DFT results

1. amorphous In-Zn-O with In:Zn = 2:1, hydroxyl's O at interstitial H (charge +1): r²SCAN with a full core hole (remark: such values missed their lab check; a learned potential made the glass; some sites aren't minima in HSE06; some sites include a lasting rearrangement of the glass) O K-edge onset shift relative to the same atom without the defect, averaged over 32 sites 1.84 eV, shift in the O K-edge onset energy relative to the same atom in the defect-free structure, lowest value among 32 sites 1.01 eV, change in onset energy of an atom's O K-edge absorption on introducing the defect, highest of 32 sites 2.33 eV, 1σ spread in the O K-edge onset shift across 32 sites 0.32 eV, mean change in the O K-edge absorption threshold of each atom on introducing the defect, over the 5 O atoms bonded to 2 In 1.69 eV, shift in the O K-edge absorption threshold from that of the same atom with no defect, average of the 10 sites with bonds to 2 indium and 1 zinc atoms 1.91 eV
2. amorphous InGaZnO_x (In/Ga/Zn molar ratio 1/2/1), O atom (of a hydroxyl; neighbours Ga at 1.87 Å (which has 4 O), Zn at 2.10 Å (5 O); H at 0.985 Å; 0.98 Å from the defect) at interstitial H (charge +1; as a hydroxyl; nearest metals Ga at 2.4 Å, Ga at 2.8 Å, Ga at 2.8 Å, Zn at 2.8 Å and Ga at 2.9 Å): r²SCAN with half a core hole (remark: such values missed their lab check; a learned potential made the glass; includes a lasting rearrangement of the glass) O K-edge onset energy relative to that of the same atom in the defect-free cell 2.03 eV, O K-edge XAS centroid shift vs. the same atom in the defect-free structure 0.94 eV